compound; space group; case; method; magnetization M [μ_B/atom]
rhombohedral Cd3Pr; R-3m; +1% biaxial strain in the (0001) plane; LDA; 0.0